Calculations on the reaction Mo((CH3)3CN)2(N(CH3)2)2* → Mo(CH3C(CH2)(CH3)N)((CH3)3CN)(N(CH3)2)2* + H* on Mo(110) precovered with 4.6 O per nm² (lateral cell area: 1.75 nm²) with rev-vdW-DF2 yield a C-H distance in the transition state (breaking bond) of 1.62 Å, a magnitude of the transition state's imaginary frequency (rigid slab) of 1031 cm-1, a net Bader charge on the adsorbate in the transition state of -1.63 e and a zero-point correction to the forward barrier of -0.15 eV.
Calculations on the reaction IrCp(CO)2* → Ir(cyclo[CCHCHCHCH])(CO)2* + H* on Ir(211) with rev-vdW-DF2 (remark: it probably has a faster way to split) yield a C-H distance in the transition state (breaking bond) of 1.58 Å, a magnitude of the transition state's imaginary frequency (rigid slab) of 820 cm-1, a net Bader charge on the adsorbate in the transition state of -0.17 e and a zero-point correction to the forward barrier of -0.14 eV.
With rev-vdW-DF2, we obtain for the reaction Ru(C2H5)Cp(CO)2* → Ru(C2H4)Cp(CO)2* + H* on Ru(0001) precovered with 3.1 C2H5 per nm² (1.59 nm² cell) (remark: the barrier may be too high, as the path starts above the reactants' lowest state) a C-H distance in the transition state (breaking bond) of 1.57 Å, a magnitude of the transition state's imaginary frequency (rigid slab) of 966 cm-1, a net Bader charge on the adsorbate in the transition state of -1.10 e and a zero-point correction to the forward barrier of -0.20 eV.
Calculations on C2H4* + O* → CH2CH* + OH* on Rh(211) with rev-vdW-DF2 yield a C-H distance in the transition state (breaking bond) of 1.35 Å, a H-O distance in the transition state (forming bond) of 1.26 Å, a magnitude of the transition state's imaginary frequency (rigid slab) of 1416 cm-1, a net Bader charge on the adsorbate in the transition state of -0.77 e and a zero-point correction to the forward barrier of -0.18 eV.